crystal	theory	remark	result
In(101) (I4/mmm)/Zr(101̄1) (P6₃/mmc), fit 2	r2SCAN+rVV10	-	work of interfacial separation 2.82 J/m2; shortest nearest-neighbor distance across the interface 3.11 Å; contact potential Vc 0.0970 eV
YB₂(101̄0) (P6/mmm)/Pt₃Ge₂(100) (Pnma)	r2SCAN+rVV10	-	work of interfacial separation 4.73 J/m2; shortest nearest-neighbor distance across the interface 2.20 Å; contact potential Vc -0.452 eV
Nb(110) (Im3̄m)/Ag₂BaSnSe₄(010) (I222)	r2SCAN+rVV10	this method failed a lab check: work of separation	work of interfacial separation 2.33 J/m2
R-3m CuInO2(01-12) on Pbcn MgTe2O5(110)	r2SCAN+rVV10	-	work of interfacial separation 1.04 J/m2; shortest nearest-neighbor distance across the interface 2.09 Å; dipole-induced potential shift at the interface -0.0786 eV
Mg(0001) (P6₃/mmc)/NbSb₂(101̄) (C2/m)	r2SCAN+rVV10	-	work of interfacial separation 1.12 J/m2; shortest nearest-neighbor distance across the interface 2.71 Å; contact potential Vc -0.993 eV
ScTe(101̄0) (P6₃/mmc)/Cu(110) (Fm3̄m)	r2SCAN+rVV10	-	work of interfacial separation 1.03 J/m2; shortest nearest-neighbor distance across the interface 2.43 Å; contact potential Vc -0.984 eV
P63/mmc Zr(10-10) on Pmn21 Ag3PS4(110)	r2SCAN+rVV10	this method failed a lab check: work of separation	work of interfacial separation 3.79 J/m2
Sc₃InN(100) (Pm3̄m)/WC(101̄0) (P6̄m2)	r2SCAN+rVV10	-	work of interfacial separation 3.63 J/m2; shortest nearest-neighbor distance across the interface 2.21 Å; contact potential Vc -2.04 eV
GaN(112̄0) (P6₃mc)/GaP(100) (F4̄3m)	r2SCAN+rVV10	-	work of interfacial separation 1.76 J/m2; shortest nearest-neighbor distance across the interface 1.93 Å; dipole-induced potential shift at the interface 0.496 eV
Sb₂S₃(100) (Pnma)/GaAs(100) (F4̄3m), fit 2	r2SCAN+rVV10	-	work of interfacial separation 0.309 J/m2; shortest nearest-neighbor distance across the interface 2.43 Å; dipole-induced potential shift at the interface -0.572 eV
BaZnOS(110) (Cmcm)/Ba₄As₂O(110) (I4/mmm)	r2SCAN+rVV10	-	work of interfacial separation 1.35 J/m2; shortest nearest-neighbor distance across the interface 1.95 Å; dipole-induced potential shift at the interface 1.69 eV
Mo₂N(101) (I4₁/amd)/W(110) (Im3̄m)	r2SCAN+rVV10	-	work of interfacial separation 5.42 J/m2; shortest nearest-neighbor distance across the interface 2.46 Å; contact potential Vc -1.38 eV
R-3 CrCl3(0001) on Fm-3m MgO(100)	r2SCAN+rVV10	-	work of interfacial separation 0.324 J/m2; shortest nearest-neighbor distance across the interface 3.05 Å; dipole-induced potential shift at the interface -0.0411 eV
Ag(100) (Fm3̄m)/Lu(101̄0) (P6₃/mmc), fit 4	r2SCAN+rVV10	-	work of interfacial separation 2.62 J/m2; shortest nearest-neighbor distance across the interface 2.79 Å; contact potential Vc 0.689 eV
Fm-3m Co2FeSi(110) on Ia-3 Pr2O3(110)	r2SCAN+rVV10	this method failed a lab check: work of separation	work of interfacial separation 1.45 J/m2
YTaO₄(001) (P2/c)/NaMgF₃(001) (Pnma), fit 3	r2SCAN+rVV10	-	work of interfacial separation 1.37 J/m2; shortest nearest-neighbor distance across the interface 1.99 Å; dipole-induced potential shift at the interface 0.709 eV
PtP₂(100) (Pa3̄)/BaTiO₃(100) (Amm2)	r2SCAN+rVV10	-	work of interfacial separation 1.20 J/m2; shortest nearest-neighbor distance across the interface 1.64 Å; dipole-induced potential shift at the interface 1.23 eV
InSbS₃(001) (Pnma)/SnS₂(0001) (P3̄m1)	r2SCAN+rVV10	-	work of interfacial separation 0.200 J/m2; shortest nearest-neighbor distance across the interface 3.26 Å; dipole-induced potential shift at the interface -0.0800 eV
Fm-3m Pt(100) on Fm-3m BaO(100), fit 2	r2SCAN+rVV10	this method failed a lab check: work of separation	work of interfacial separation 1.46 J/m2
W(110) on top of lithiophosphate-type Li₃PO₄(110)	r2SCAN+rVV10	this method failed a lab check: a work of adhesion's change between two substrates	work of separation (WoS) 0.590 J/m2; work of adhesion (limited to the metal's work of cohesion) 0.588 J/m2; Young's contact angle 148 deg
InP(110) (F4̄3m)/AlWO₄(201̄) (C2/m)	r2SCAN+rVV10	-	work of interfacial separation 0.538 J/m2; shortest nearest-neighbor distance across the interface 1.66 Å; dipole-induced potential shift at the interface -0.974 eV
Sc₄C₃(100) (I4̄3d)/Ca₂ZnN₂(001) (I4/mmm)	r2SCAN+rVV10	-	work of interfacial separation 1.85 J/m2; shortest nearest-neighbor distance across the interface 2.05 Å; dipole-induced potential shift at the interface 1.96 eV
Au(100) (Fm3̄m)/CdSe(101̄0) (P6₃mc), fit 4	r2SCAN+rVV10	this method failed a lab check: work of separation	work of interfacial separation 0.973 J/m2
Co(111) (Fm3̄m)/Ru(0001) (P6₃/mmc)	r2SCAN+rVV10	-	work of interfacial separation 4.83 J/m2; shortest nearest-neighbor distance across the interface 2.40 Å; contact potential Vc 0.195 eV
P63/mmc Mg(0001) on C2/m Lu2Si2O7(110), fit 2	r2SCAN+rVV10	this method failed a lab check: work of separation	work of interfacial separation 0.722 J/m2
I41/amd BaCu2O2(100) on R-3m LiCoO2(0001)	r2SCAN+rVV10	-	work of interfacial separation 1.56 J/m2; shortest nearest-neighbor distance across the interface 1.79 Å; dipole-induced potential shift at the interface 1.34 eV
NiB(110) (Cmcm)/MnTe(0001) (P6₃/mmc), fit 3	r2SCAN+rVV10	this method failed a lab check: work of separation	work of interfacial separation 1.56 J/m2
Mg(0001) (P6₃/mmc)/V₃Ge(111) (Pm3̄n)	r2SCAN+rVV10	-	work of interfacial separation 2.27 J/m2; shortest nearest-neighbor distance across the interface 2.73 Å; contact potential Vc -0.0405 eV
Pd(111) (Fm3̄m)/CdS(111)A (F4̄3m)	r2SCAN+rVV10	this method failed a lab check: work of separation	work of interfacial separation 1.94 J/m2
Pm-3m Ca3BiN(110) on Cmce BaB2Se6(001)	r2SCAN+rVV10	-	work of interfacial separation 0.801 J/m2; shortest nearest-neighbor distance across the interface 2.70 Å; dipole-induced potential shift at the interface -2.88 eV
F-43m SiGe(110) on F-43m BP(110)	r2SCAN+rVV10	-	work of interfacial separation 2.45 J/m2; shortest nearest-neighbor distance across the interface 1.99 Å; dipole-induced potential shift at the interface -0.560 eV
Al(100) (Fm3̄m)/TaB₂(101̄2) (P6/mmm), fit 2	r2SCAN+rVV10	-	work of interfacial separation 3.18 J/m2; shortest nearest-neighbor distance across the interface 2.27 Å; contact potential Vc 0.133 eV